Computed values

With GGA-PBEsol, we obtain for KRbCl2F2 (space group Cmcm) a bulk modulus of 22 GPa.